Simulation summary

Q: What does RPBE//rev-vdW-DF2 give for the reaction Rh(acac)(cod)* → Rh(cyclo[CH2CH2CHCHCH2CHCHCH])(acac)* + H* on Rh(211) precovered with 1.1 acac per nm² (1.78 nm² cell, acac: acetylacetonate, cod: 1,5-cyclooctadiene) (remark: the reactant is unbound in this method, so this means little)?
A: The intrinsic activation energy of the surface step, from the adsorbed reactant is 0.63 eV.

Q: What does HSE06 on r2SCAN geometries give for the F-43m SiGe host with vanadium incorporated at 3.12% of the germanium lattice positions (7.3×10²⁰ cm⁻³) (atomically ordered alloy, neutral dopants on a regular lattice, r2SCAN cell of the dopant-free crystal, SOC off) (remark: not checked against measurements)?
A: The average position of the lowest majority-spin V d state in the conduction band above E_VBM is 1.29 eV, the E_min(V d, majority spin, CB) − E_VBM is 1.29 eV, the majority-spin lowest V d band top in the conduction band, referenced to the valence band maximum is 1.29 eV, the occupied fraction of the lowest V d-derived majority-spin level inside the conduction band is 0.0 % and the V contribution to the lowest V d level in the conduction band, majority-spin channel is 53 %.

Task: estimate the HISS result for N_O near the a-Al2O3/a-InGa3Zn2O8 interface (interface 1, depth 1.1 Å into a-InGa3Zn2O8, CN(Ga) = 2, CN(In) = 1) (remark: one site in one model; includes a wider rearrangement of the stack; not converged with the cell's size; the same calculation in HSE06 missed its lab check).
Answer: spacing of the (q/q−1) and (q+1/q) charge transition levels, U_eff = ε(q/q−1) − ε(q+1/q), at q = +2 0.52 eV, spacing of the (q/q−1) and (q+1/q) charge transition levels, U_eff = ε(q/q−1) − ε(q+1/q), at q = +1 -0.28 eV and spacing of the (q/q−1) and (q+1/q) charge transition levels, U_eff = ε(q/q−1) − ε(q+1/q), at q = 0 -0.47 eV

Task: estimate the rev-vdW-DF2 result for the reaction Ir(EtCp)(CO)2* + O* → Ir(cyclo[C(CHCH3)CHCHCHCH])(CO)2* + OH* on Ir(111) precovered with 7.4 O per nm² (1.61 nm² cell).
Answer: breaking C-H bond distance at the TS 1.33 angstrom, H···O distance in the TS geometry (bond making) 1.28 angstrom, imaginary frequency of the transition state (magnitude, rigid slab) 1182 cm⁻¹, net Bader charge on the adsorbate in the activated complex -0.49 e and ZPVE correction to the forward barrier height -0.16 eV

Q: What does HSE06 on r2SCAN geometries give for a Ga atom (bonded to 4 O; 2.73 Å from the defect) at interstitial H (charge +1; as a hydroxyl; nearest metals Ga at 2.4 Å, In at 2.6 Å, Ga at 2.7 Å, Ga at 2.7 Å and In at 3.2 Å) in a-InGaZnO (In:Ga:Zn = 3:2:1) (remark: such values missed their lab check; a learned potential made the glass)?
A: The ⁷¹Ga quadrupole coupling constant (C_Q) is -28.2 MHz.

Q: What does r2SCAN+rVV10 give for the band of the symmetric N-H stretch of weakly hydrogen-bonded NH2 bonded to Si (one mode per cell) at the reacting site after the step N-H* + SiMe3(NMe2) → N-SiMe3* + HNMe2 on a-Si3N4 with 4.3 NH2 sites/nm² and 4.3 NH sites/nm² (cell area 1.2 nm²) (remark: such values missed their lab check in r2SCAN+rVV10; one small patch, and a learned potential made the glass; the product may have lower forms; rough for a hydrogen-bonded group)?
A: The Morse estimate of the anharmonic vibrational wave number is 3256 cm⁻¹.

Q: What does r2SCAN ΔSCF on r2SCAN+rVV10 geometries give for a surface W atom (bonded to 10 W, and to Al of the adsorbate; level with the adsorbate-free surface's top heavy atom; W-W 2.69 to 3.17 Å, W-adsorbate Al 3.14 Å) beside the adsorbed product of the step AlCl3 → AlCl2* + Cl* on clean W(110) surface (0.88 nm⁻² coverage) (remark: its lab check passed, but had no case like this; the product may have lower forms)?
A: The W 4f7/2 core-level binding energy relative to E_F (calibrated against one experimental peak) is 31.22 eV, the W 4f7/2 BE shift from the substrate signal is -0.17 eV, the initial-state contribution to the W 4f7/2 core-level shift relative to the substrate peak is -0.02 eV and the final-state (screening) contribution to the W 4f7/2 binding energy shift from the substrate line is -0.15 eV.

Task: estimate the HSE06 result for a P-for-O substitution in monoclinic gallium(III) oxide (at the O site with 4 Ga neighbors (average distance 2.01 Å), spin moment 0 μB in the +5 charge state and 1 μB in the +4 charge state) (remark: it has rearranged away from the named sites; the same atoms are lower as another defect; one charge is never the lowest (negative U); an unsure charge correction).
Answer: (5+/4+) level relative to the valence band maximum 2.86 eV and (5+/4+) level's depth below the conduction band minimum 1.35 eV

Q: What does LAK on r2SCAN geometries give for an O atom (bonded to 1 Ga and 2 Zn at 1.82 to 1.91 Å) in amorphous Ga-Zn oxide (Ga:Zn = 1:5) (defect-free, quenched sample 5) (remark: such values missed their lab check; a learned potential made the glass)?
A: The C_Q (e²qQ/h) of ¹⁷O is 4.69 MHz.

Q: What does RPBE at r2SCAN's lattice give for a complex of antisite P on the In sublattice and a vacant In site in zinc-blende indium phosphide (charge -1, Cs symmetry, local vibrational mode: the 2nd highest of 10 found about its light atoms) (remark: further local modes may be missing)?
A: The ω_harm (64-site cell, 1 k-point) is 365 cm⁻¹.

Q: What does PBEsol give for one adsorbed indium atom at a step with a triangular microfacet (B type) on the (0001) surface of hafnium?
A: The total-energy difference, adatom at the base of the step minus adatom on the terrace is -0.567 eV.

Q: What does r2SCAN give for a Zn atom (bonded to 4 O; 3.78 Å from the defect) at an O vacancy holding one H (charge -1; as H on metal; the missing O was bonded to 2 In and 2 Zn; nearest metals Zn at 1.7 Å, Zn at 2.0 Å, In at 2.3 Å, In at 2.4 Å and Ga at 3.5 Å) in a-InGaZnO (In:Ga:Zn = 5:1:3) (remark: not checked against measurements; a learned potential made the glass; it may ionize in a larger cell; metals trap two of the electrons, and in HSE06 such forms are almost never as stable as charge +1; without the cell's charged background, about 0.2 eV higher per unit of positive charge; with the core hole its sign may differ)?
A: The Zn 1s binding energy shift without final-state effects, relative to the Zn average in the defect-free film is 0.34 eV and the initial-state Zn 1s core-level binding energy shift relative to the same atom in the defect-free structure is 0.01 eV.

Q: What does RPBE//rev-vdW-DF2 give for the surface reaction cod* → cyclo[CH2CH2CHCHCH2CHCHCH]* + H* on the (111) facet of Pt (cod: 1,5-cyclooctadiene)?
A: The intrinsic activation energy of the surface step, from the adsorbed reactant is 0.73 eV and the apparent activation energy relative to the gas-phase reactant is 0.56 eV.

Task: estimate the DD-r2SCAN result for a complex of a F-for-O substitution and a S-for-O substitution in baddeleyite-type hafnia (lowest-energy structure taken separately for each charge) (remark: its two charges lie on unlike sites or axes; not checked against measurements).
Answer: (1+/1−) level relative to the valence band maximum 5.93 eV, ∂(ε(+1/-1) − E_VBM)/∂P 41 meV/GPa and d[E_C − ε(+1/-1)]/dP -33 meV/GPa

Q: What does scalar-relativistic CCSD(T) give for an isolated P⁰–Cd⁰ atom pair (collision: head-on, energy: CM frame, electronic state: lowest found) (remark: not checked against measurements; a point of its curve is missing)?
A: The closest-approach distance at 3 eV is 1.838 angstrom.

Q: What does r2SCAN+rVV10 give for polar orthorhombic (Pca21) HfO2 with Sc on 12.5% of the cation sites and Mo on 6.25% of the cation sites (stress-free, one quasi-random Hf26Sc4Mo2O64 cell, uniform polarization reversal with oxygen crossing the cation planes, through Pbcm)?
A: The volume per cation at the transition state is 32.10 Å³ and the calculated VBM–CBM gap (at the transition state) is 1.56 eV.

Task: estimate the RPBE result for a P-for-Ti substitution in rock-salt titanium carbide (remark: not checked against measurements).
Answer: one third of the trace of the isotropic elastic dipole tensor, Tr(P)/3 (positive if the defect expands the lattice) -4.3 eV

Task: estimate the HSE06 result for a Li-for-Te substitution in alpha-tellurium dioxide in P41212, no. 92 (remark: the host's gap may be too narrow).
Answer: (1−/3−) level relative to the valence band maximum 1.41 eV and (1−/3−) level's depth below the conduction band minimum 2.78 eV

Task: estimate the PBEsol on HSE06 geometries result for a complex of a N-for-O substitution and a vacant In site in IGZO (InGaZnO4) in P2/m, no. 10 (Ga and Zn ordered in rows, charge -1, spin 1/2, on the In site with 6 O at a mean 2.19 Å and the O site with 1 Ga and 3 In at a mean 2.15 Å, about C1 symmetry, nucleus: In with 5 O at 2.03 to 2.18 Å, 3.34 Å from the atom with the most spin) (remark: this charge is never the stable one).
Answer: quadrupolar coupling constant C_Q of ¹¹⁵In 350 MHz and N↑ − N↓ in the atom's Voronoi cell 0.006 electrons

Task: estimate the r2SCAN result for a complex of a Nb-for-Zr substitution and a H interstitial in monoclinic zirconium dioxide in P21/c, no. 14 (lowest-energy structure taken separately for each charge) (remark: not checked against measurements).
Answer: relaxation volume in charge state 0 -2.7 Å³, formation energy sensitivity to equibiaxial tensile strain in the (001) plane for the defect with charge 0, ∂E_form/∂ε -9 meV/% and strain coefficient of the formation energy for uniaxial stress along [100], tension positive, charge state q = 0 7 meV/%

Q: What does RPBE ΔSCF on r2SCAN+rVV10 geometries give for a surface Cu atom (bonded to H and 8 Cu, and to Si of the adsorbate; 0.1 Å above the adsorbate-free surface's top heavy atom; one of 2 alike) beside intact adsorbed SiH4 on clean Cu(100) surface (0.99 nm⁻² coverage) (remark: its lab check passed, but had no case like this; at best metastable, as a reacted form is lower)?
A: The Cu 2p3/2 core-level binding energy relative to E_F (calibrated against one experimental peak) is 933.20 eV and the Cu 2p3/2 BE shift from the substrate signal is 0.39 eV.

Q: What does HSE06 on r2SCAN geometries give for CdTe (F-43m) with Al on 6.25% of the Cd sites (9.0×10²⁰ cm⁻³) (periodic array of neutral dopants, at the undoped r2SCAN+rVV10 lattice, no spin-orbit coupling) (remark: not checked against measurements)?
A: The electron–dopant coupling strength (RMS matrix element × cell volume, Δk = 0.96 Å⁻¹, 1.06 eV from the CB edge) is 48 eV Å³.

Q: What does rev-vdW-DF2 give for the reaction AlH3(N(CH3)3)* → AlH2(N(CH3)3)* + H* on Al-terminated RuAl(100) precovered with 1.9 dmbd per nm² (1.61 nm² cell, dmbd: 2,3-dimethylbutadiene) (remark: this method missed its lab check on clean surfaces' barriers)?
A: The intrinsic activation energy of the surface step, from the adsorbed reactant is 1.14 eV and the apparent activation energy relative to the gas-phase reactant is -0.90 eV.

Task: estimate the PBEsol on HSE06 geometries result for a complex of a Ca-for-Y substitution and a N-for-O substitution in cubic yttria (charge +1, spin 1/2, on the Y site with 6 O at a mean 2.28 Å, about C1 symmetry, nucleus: Y with 6 O at 2.18 to 2.52 Å, 3.36 Å from the atom with the most spin) (remark: the isotropic part lacks core polarization).
Answer: ⁸⁹Y isotropic hyperfine coupling constant -7.03 MHz and anisotropic ⁸⁹Y hyperfine parameter b (A∥ = a + 2b) -1.18 MHz

Q: What does r2SCAN give for ZnS in F-43m (in shear on (111) along [11-2], other stresses relaxed)?
A: The Zn-S bond length (most elongated bond of this type) under a shear strain of 0% is 2.335 angstrom, the Zn-S bond length (most elongated bond of this type) under a shear strain of 1.4% is 2.336 angstrom, the Zn-S bond length (most elongated bond of this type) under a shear strain of 3.5% is 2.339 angstrom, the Zn-S bond length (most elongated bond of this type) under a shear strain of 7% is 2.343 angstrom, the Zn-S bond length (most elongated bond of this type) under a shear strain of 10.5% is 2.348 angstrom and the Zn-S bond length (most elongated bond of this type) under a shear strain of 14% is 2.353 angstrom.

Q: What does PBEsol ΔSCF on r2SCAN+rVV10 geometries give for an Al atom (bonded to O and 2 C, and to Ge of the surface) of intact adsorbed AlMe2(OiPr) on pristine p(2×2)-reconstructed Ge(100) with buckled dimers (0.78 nm⁻² coverage) (remark: its lab check passed, but had no case like this; its calibration, in a metal, may not carry over)?
A: The Al 2p3/2 BE (vs. E_vac of the adsorbate-free surface, one-point calibration to experiment) is 77.50 eV.

Q: What does ωB97X-D3(BJ) give for the transition state of the gas-phase protolysis RhF6 + CH3CH2OH → Rh(CH3CH2O)F5 + HF (doublet path, step 2 of 2) (remark: spin-contaminated)?
A: The magnitude of the imaginary vibrational frequency is 182 cm⁻¹, the Hirshfeld fragment charge (first reactant) is -0.44 e and the net spin population on the first reactant fragment is -0.03.

Task: estimate the HSE06 at r2SCAN's lattice result for a F-for-As substitution in zinc-blende gallium arsenide (charge +2, C2v symmetry, atom: the defect's F, with 2 Ga as neighbours).
Answer: Einstein frequency along the stiffest axis (all other atoms fixed, 64-site supercell, single k-point) 213 cm⁻¹

Task: estimate the PBEsol result for a single adatom of Sn on a one-layer-thick WS2 sheet (remark: the same calculation in r2SCAN+rVV10 missed its lab check on barriers).
Answer: E_d (hopping, easiest direction) 0.233 eV

Q: What does r2SCAN give for Y on Al's site next to interstitial O in α-Al2O3 in R-3c (charge 0, atom: O with 1 O at 1.43 Å, 1 Al at 1.72 Å and 1 Y at 2.36 Å, part of the defect)?
A: The ground-state Bader charge of O is -0.78 e and the defect-induced change in the Bader charge on oxygen is 0.89 e.

Task: estimate the PBE0-D3(BJ)//ωB97X-D3(BJ) result for the gas-phase ion-pair formation e⁻ + ZnCl(NMe2) → ZnCl⁻ + NMe2⁺ (rearranged) + e⁻ (remark: not checked against measurements).
Answer: thermochemical reaction threshold ΔE(0 K) 6.50 eV

Task: estimate the ωB97M-V//PBE0-D3(BJ) result for the gas-phase reaction CuCp(PF3) → CuCp + PF3 (remark: this method missed its lab check; unsure, as CCSD(T) disagrees).
Answer: Gibbs free energy of reaction at 700 K and 1 bar 49 kJ mol⁻¹